At the r²SCAN, with independent particles level, B4 Os3 Sc1 [#63] shows an extinction coefficient κ of the film at a wavelength of 365 nm of 2.41 and a film refractive index at 365 nm of 3.95.
At the r²SCAN+rVV10, with independent particles level, Bi2 La2 Rh3 [#199] shows an extinction coefficient κ of the film at a wavelength of 365 nm of 2.37 and a film refractive index at 365 nm of 2.87.